First-principles data

Compound & Space group & Case & Functional & Remark & Surface energy σ [J m-2] \\
\hline
Ta$_2$S$_3$(10$\bar{1}$) & P2$_1$/m & - & DFT (r2SCAN) & - & 0.24 \\
luzonite-type In$_{0.25}$Ga$_{0.75}$As(331) & - & - & DFT (r2SCAN) & may be polar & 0.82 \\
BaPd2Si2 & P4/mmm & (001) surface, another cut & DFT (r2SCAN) & - & 0.96 \\
Ta$_2$Fe$_3$AlSb(0001) & R3m & spin-unpolarized & DFT (r2SCAN) & may be polar & 1.71 \\
Co$_3$B (tricobalt boride) & Pnma & (001)-oriented surface & DFT (r2SCAN) & - & 2.65 \\
Zn$_2$PtO$_4$(310) & Cmm2 & - & DFT (r2SCAN) & may be polar & 1.51 \\
Pd$_8$Au$_7$In$_3$(010) & Amm2 & - & r2SCAN+rVV10 & - & 1.62 \\
Li2ZnSe2 & Pmm2 & (010) surface & r2SCAN+rVV10 & - & 0.51 \\
L21 Pd$_2$MnSb(331) & - & - & DFT (r2SCAN) & - & 0.99 \\
ZnAl2SnAs4 & I-42m & (102) surface & r2SCAN+rVV10 & - & 0.91 \\
CeZnAsN(103) & P4/nmm & - & r2SCAN+rVV10 & may be polar & 1.07 \\
Nb$_3$S$_4$(12$\bar{3}$0) & P6$_3$/m & - & DFT (r2SCAN) & - & 0.95 \\
LiSr$_4$BiTe$_3$(001) & Pmmn & - & r2SCAN+rVV10 & - & 0.50 \\
Mg2Cu3Si & P63/mmc & (10-13) surface & DFT (r2SCAN) & - & 1.40 \\
V$_3$WRe$_5$Al(001) & I4/mmm & - & DFT (r2SCAN) & - & 3.52 \\
Re$_5$Ge$_3$(110) & I4/mcm & - & DFT (r2SCAN) & perhaps lowered by a distortion & 1.03 \\
LuCdAsSe(21$\bar{3}$0) & P6$_3$mc & - & r2SCAN+rVV10 & - & 0.77 \\
LiCuGaAlS$_4$(110) & P222$_1$ & - & r2SCAN+rVV10 & - & 0.76 \\
Pt$_3$Te$_8$(02$\bar{2}$1) & R$\bar{3}$ & - & r2SCAN+rVV10 & - & 0.52 \\
ordered In$_{0.5}$Ga$_{0.5}$As(100) & Pmn2$_1$ & - & r2SCAN+rVV10 & - & 0.73 \\
AcCdAsSe(001) & Pmmn & - & r2SCAN+rVV10 & - & 0.67 \\
MnPdGe & P-62m & (20-21) surface & DFT (r2SCAN) & - & 1.14 \\
YHf$_2$ZrN$_4$(0001) & P6$_3$/mmc & - & DFT (r2SCAN) & - & 2.20 \\
Cr$_3$O$_5$(023) & Cmcm & - & r2SCAN+rVV10 & - & 1.42 \\
PbZn31Te32 & Pm & (001) surface & r2SCAN+rVV10 & - & 0.51 \\
Zn$_{15}$Hf$_{16}$RuO$_{48}$(102) & P1 & - & DFT (r2SCAN) & may be polar & 1.64 \\
MgSc$_2$O$_4$(311) & Fd$\bar{3}$m & - & DFT (r2SCAN) & - & 1.63 \\
Mo$_2$N$_3$(10$\bar{1}$2) & P6$_3$/mcm & - & DFT (r2SCAN) & - & 1.77 \\
Cu$_3$SbTe$_4$(213) & I$\bar{4}$2m & - & r2SCAN+rVV10 & - & 0.46 \\
LaBiMnO$_6$(2$\bar{1}$$\bar{1}$2) & P$\bar{3}$1c & - & DFT (r2SCAN) & may be polar & 0.95 \\
CuMgGaSe$_3$(110) & Cc & - & r2SCAN+rVV10 & - & 0.65 \\
PdPt$_3$Pb$_4$(10$\bar{1}$0) & P$\bar{3}$m1 & - & DFT (r2SCAN) & - & 0.69 \\